Within PBE, Mn3Ni9Ga4 [P4/mmm] (+1.6% biaxial strain in the (001) plane) is found to have an electronic density of states near the Fermi level (within about 0.4 eV) of 0.632 states/eV per atom, a spin polarization near the Fermi level of -20.54 %, a maximum local spin moment of 3.415 μB, an energy relative to the unstrained structure of 2.209 meV atom⁻¹ and a ⟨σ∥⟩ (tension positive) of 1.541 GPa.

Within LDA, PdAu4Cu3Sn4 [C2/m] (+0.8% uniaxial strain along [010]) is found to have an electronic density of states near the Fermi level (within about 0.4 eV) of 0.315 states/eV per atom, an energy relative to the unstrained structure of 0.463 meV atom⁻¹ and a uniaxial tensile stress (negative in compression) of 0.997 GPa.

SbGa4AlN6 [P3m1] (on the lattice of YGa4AlN6) was studied in PBE (remark: doubtful), where its electronic density of states near the Fermi level (within about 0.4 eV) equals 0.192 states/eV per atom.

Pb2Si6C7Ge [P3m1] was studied in LDA, where its electronic density of states near the Fermi level (within about 0.4 eV) equals 0.133 states/eV per atom.

Ti3Mo3C5 [Cm] was studied in rSCAN, where its electronic density of states near the Fermi level (within about 0.4 eV) equals 0.385 states/eV per atom.

Within PBE, TiIrO4 [P2_1/c] (-1.5% uniaxial strain along [001]) is found to have an electronic density of states near the Fermi level (within about 0.4 eV) of 0.387 states/eV per atom, an energy relative to the unstrained structure of 1.323 meV atom⁻¹ and a uniaxial tensile stress (negative in compression) of -2.566 GPa.

Within r2SCAN, Y2HfNbO7 [Cm] is found to have an electronic density of states near the Fermi level (within about 0.4 eV) of 0.148 states/eV per atom.

Within r2SCAN, TiPt3Se4Te4 [P3m1] is found to have an electronic density of states near the Fermi level (within about 0.4 eV) of 0.305 states/eV per atom.

Pb5Ge7 [P3] was studied in SCAN, where its electronic density of states near the Fermi level (within about 0.4 eV) equals 0.260 states/eV per atom.

Within r2SCAN+D3(BJ), NbMo3S7Se [Pm] is found to have an electronic density of states near the Fermi level (within about 0.4 eV) of 0.273 states/eV per atom.

AuSb2GaTe5 [P-3m1] (P-3m1 order with 0% unlike pairs) was studied in LDA, where its electronic density of states near the Fermi level (within about 0.4 eV) equals 0.485 states/eV per atom.

Within revPBE, CrTiCN [Cm] (+1.2% uniaxial strain along [010]) is found to have an electronic density of states near the Fermi level (within about 0.4 eV) of 0.271 states/eV per atom and a maximum local spin moment of 1.920 μB.